Simulation summary

At the PET-OMAD-S (machine-learned potential) level, InN (F-43m) shows a VRH shear modulus G of 51.63 GPa, an E_VRH of 136.8 GPa, a c11 of 169.7 GPa, a c12 of 110.9 GPa, a c44 of 75.23 GPa and a highest Gamma-point phonon wavenumber of the calculated cell of 556.8 cm⁻¹.
At the SevenNet-l3i5 (machine-learned potential) level, Mg4Zn3Ga (P4/mmm) shows a VRH shear modulus G of 6.98 GPa, an E_VRH of 19.96 GPa, a c11 of 51.27 GPa, a c12 of 46.30 GPa, a c13 of 46.96 GPa and a c33 of 47.94 GPa.
At the PET-OMat-S (machine-learned potential) level, ScGaAlN3 (I4mm) shows a VRH shear modulus G of 142.3 GPa, an E_VRH of 348.2 GPa, a c11 of 419.1 GPa, a c12 of 39.73 GPa, a c13 of 157.2 GPa and a c33 of 345.4 GPa.
At the PET-OMAD-S (machine-learned potential) level, tetragonal intermetallic SrLi (P4/mmm) shows a VRH shear modulus G of 7.63 GPa, an E_VRH of 18.92 GPa, a highest Gamma-point phonon wavenumber of the calculated cell of 231.8 cm⁻¹, a νH of 0.240, a longitudinal sound velocity vl (polycrystalline) of 3.219 km/s and a polycrystalline shear wave velocity of 1.882 km/s.
According to PET-OMAD-S (machine-learned potential), PbCdSn2Se4 (P2/m) has a VRH shear modulus G of 20.72 GPa, an E_VRH of 55.18 GPa, a νH of 0.332, a longitudinal sound velocity vl (polycrystalline) of 3.426 km/s, a polycrystalline shear wave velocity of 1.719 km/s and a Debye characteristic temperature from elastic data of 194.2 K.
According to PET-OMat-S (machine-learned potential), monoclinic BeMg3SeS3 (Cm) has a VRH shear modulus G of 22.49 GPa, an E_VRH of 59.59 GPa, a highest Gamma-point phonon wavenumber of the calculated cell of 475.3 cm⁻¹, a νH of 0.325, a longitudinal sound velocity vl (polycrystalline) of 5.935 km/s and a polycrystalline shear wave velocity of 3.022 km/s.
At the SevenNet-0 (machine-learned potential) level, orthorhombic In3AsS2 (Immm) shows a VRH shear modulus G of 18.25 GPa, an E_VRH of 48.88 GPa, a νH of 0.339, a longitudinal sound velocity vl (polycrystalline) of 3.627 km/s, a polycrystalline shear wave velocity of 1.788 km/s and a Debye characteristic temperature from elastic data of 208.8 K.
According to DFT (PBEsol), Cs2Na2OIBr (I4mm) has a VRH shear modulus G of 6.11 GPa, an E_VRH of 15.90 GPa, a c11 of 28.87 GPa, a c12 of 22.51 GPa and a c13 of 2.47 GPa.
According to MACE-MPA-0 (machine-learned potential), orthorhombic TaVNb2W2C6 (Amm2) has a VRH shear modulus G of 162.5 GPa, an E_VRH of 421.0 GPa, a highest Gamma-point phonon wavenumber of the calculated cell of 636.7 cm⁻¹, a νH of 0.295, a longitudinal sound velocity vl (polycrystalline) of 7.103 km/s and a polycrystalline shear wave velocity of 3.830 km/s.
At the PET-MAD-S 1.6 (machine-learned potential) level, hexagonal intermetallic Nb4Cu3 (P6/mmm) shows a VRH shear modulus G of 66.95 GPa, an E_VRH of 177.6 GPa, a c11 of 261.4 GPa, a c12 of 131.0 GPa, a c13 of 107.7 GPa and a c33 of 315.7 GPa.
According to PET-OMat-S (machine-learned potential), monoclinic copper tin lead telluride Cu4SnPbTe6 (Cm) has a VRH shear modulus G of 13.92 GPa, an E_VRH of 37.79 GPa, a highest Gamma-point phonon wavenumber of the calculated cell of 173.3 cm⁻¹, an energy of mixing ΔE_mix (reference states: Cu2SnTe3 and Cu2PbTe3, both in space group Imm2) of -0.301 meV atom⁻¹, a νH of 0.357 and a longitudinal sound velocity vl (polycrystalline) of 3.170 km/s.
According to PET-OMat-S (machine-learned potential), RhAl3 (Cmcm) has a VRH shear modulus G of 55.98 GPa, an E_VRH of 143.8 GPa, an energy relative to the P63/mmc phase of 2.92 meV atom⁻¹, a νH of 0.284, a longitudinal sound velocity vl (polycrystalline) of 6.110 km/s and a polycrystalline shear wave velocity of 3.355 km/s.